DFT results

* Sc2BiSbTe6 in P1, Y substituting for Sc (site 2 of 2), 1 in 6: r2SCAN+D3(BJ) computed largest gap near EF 0.872 eV, computed highest occupied to lowest unoccupied eigenvalue gap 0.872 eV
* zirconium trisulfide (ZrS3) in #11, manganese-for-sulfur substitution (Mn(S)) (site 1 of 3), sublattice concentration 1/24: vdW-DF-C09 (remark: doubtful: the moment doesn't fit the electron count, so bands are partly filled on this k-mesh) computed highest occupied to lowest unoccupied eigenvalue gap 0.000 eV
* Ag1 In2 Ni2 in #156: DFT (PBEsol) bulk elastic modulus 117 GPa
* Pb2 S3 Sn1 in #59: DFT (PBEsol) average volume per atom 25.1 Å³ per atom
* Ag1 Cu4(001) slab in #12, 8.2-Å-thick slab: DFT (r2SCAN) (remark: doubtful) DOS within ~0.2 eV of EF 0.349 states/eV per atom
* Cu1 Pd2 Ta1(110) slab in #123, 10.0-Å-thick slab: sX-LDA work function Φ 4.50 eV
* BaAuGe2 in Cmcm, (001) surface, 11.2 Å film: DFT (LDA) DOS within ~0.2 eV of EF 0.498 states/eV per atom
* lanthanum antimonide (LaSb), slab cut parallel to the (110) plane, approx. thickness 15 Å, Lu instead of the outermost La: DFT (LDA) work function Φ 4.29 eV
* P1 Pt3 Y1 in #6, selenium-for-phosphorus substitution (Se(P)), sublattice concentration 1/6: r2SCAN+rVV10+SOC (remark: doubtful: it includes the strain energy of another functional's geometry) substitution energy E_sub 1.92 eV
* Sn2O3, Bi substituting for Sn (6-fold site) in a sheet, 1 in 12: r2SCAN+D3(BJ)-ATM (remark: doubtful) VBM depth below vacuum 5.80 eV
* Al2 Ba1 Pt1 in #63: PET-OMAD-S (machine-learned potential) average volume per atom 23.8 Å³ per atom
* Pd3 Sb4 U3 in #220: PBEsol+U maximum local spin moment 2.066 μB
* Ag1 Hf1 Zn1(100) slab in #129, 7.8-Å-thick slab: DFT (LDA) work function Φ 4.13 eV
* Ge4 Mo3 Si4 Ta1 in #6: BLYP DOS within ~0.4 eV of EF 0.229 states/eV per atom
* Au1 Ba1 La1 Te3 in #63, manganese-for-gold substitution (Mn(Au)), sublattice concentration 1/6: DFT (r2SCAN) a-axis lattice constant 4.576 angstrom, unit-cell parameter b 15.23 angstrom, c lattice constant 11.91 angstrom, average distance from the dopant site to its 4 nearest neighbors 2.727 angstrom, ΔV_atom/V_atom 0.337 %
* Mo5 Sc1(100) slab in #12, 19.1-Å-thick slab: DFT (PBEsol) DOS within ~0.2 eV of EF 0.869 states/eV per atom